At the r²SCAN level, tetragonal Co$_{5}$PdCu$_{2}$O$_{2}$ (I4/mmm, No. 139) (remark: doubtful: the cell and its end members may not have kept one structure) shows a mixing enthalpy with respect to Pm-3m Pd$_{3}$CuO and Pm-3m Co$_{3}$CuO of -48.54 meV/atom.
At the r2SCAN+SOC level, Ba2Au4AgSi3 (C222) shows a mean density of states in a window of roughly ±0.4 eV centred on E$_{F}$ of 0.372 states/eV per atom.
At the r²SCAN level, a Ni$_\text{Zn}$ center (site 3 of 3) in tetragonal MgLa$_{2}$Zn$_{4}$Si$_{3}$ (P-4m2, No. 115) (25% Ni doping) shows a mean density of states in a window of roughly ±0.4 eV centred on E$_{F}$ of 0.344 states/eV per atom.
At the rVV10 level, Y2Ga2I5Cl3 (P1) shows a K$_{0}$ of 13 GPa.
According to rVV10, a Cl$_\text{S}$ center in 2H-tantalum disulfide (P6$_{3}$/mmc, No. 194) (1 out of 16) has a substitutional energy of -0.7 eV.
At the PET-MAD-S 1.6+D3(BJ) (machine-learned potential) level, Fr4HfTe4 (I-42m) shows a K$_{0}$ of 12 GPa.
At the AK13 level, a Va$_\text{N}^{0}$ center (site 1 of 4) in monoclinic Al$_{2}$B$_{5}$N$_{7}$ (Cm, No. 8) (70-atom simulation cell) shows a calculated largest energy gap near the Fermi level of 1.306 eV and a calculated gap between the highest occupied and lowest unoccupied levels of 0.983 eV.
According to GGA-PBEsol, the rhombohedral Hg$_{2}$Zn$_{3}$Se$_{4}$Te(010) surface (R3m, No. 160) (film thickness 6.3 Å) has a surface energy per unit area of 0.3 J m⁻².
According to r²SCAN, monoclinic BiSbTe$_{2}$O$_{7}$ (C2, No. 5) has a hole effective mass (harmonic mean over directions) of 1.661 m₀.
At the r²SCAN level, a neutral Sb vacancy (site 1 of 3) in La2Pd3AuSb4 (P-4m2) (30-atom cell, from the pure elements) (remark: doubtful: the cell's symmetry or starting geometry may have kept it from a lower structure) shows a formation energy E$_{f}$ of 1.0 eV.
According to r²SCAN, a neutral Al-on-Cu antisite (7-fold site) in ScCu9Al2 (C2/m) (36-atom cell, from the pure elements) has a formation energy E$_{f}$ of -0.7 eV.
According to GGA-PBEsol, the (11-20) surface of RhCo3Pt (R3m) (6.5 Å film) has a mean density of states in a window of roughly ±0.2 eV centred on E$_{F}$ of 1.272 states/eV per atom, a spin polarisation near the Fermi level of -33.15 % and a largest local magnetic moment (spin contribution) of 1.962 Bohr magnetons.
According to HSE06, the orthorhombic PtPd$_{5}$GeSi$_{2}$(010) surface (Amm2, No. 38) (film thickness 11.2 Å) has a mean density of states in a window of roughly ±0.2 eV centred on E$_{F}$ of 0.188 states/eV per atom.
According to TASK, the cubic Rh$_{2}$CuAl(110) surface (Fm-3m, No. 225) (film thickness 10.4 Å) has an electron work function of 4.5 eV.
According to r2SCAN+D3(BJ)-ATM+SOC, Sc6Ru5Ge (Immm) has a mean density of states in a window of roughly ±0.4 eV centred on E$_{F}$ of 0.413 states/eV per atom.
At the PET-OMat-S (machine-learned potential) level, rhombohedral Rb$_{2}$MoWBr$_{12}$ (R-3m, No. 166) shows a mixing enthalpy with respect to R-3m RbWBr$_{6}$ and R-3m RbMoBr$_{6}$ of -4.888 meV/atom.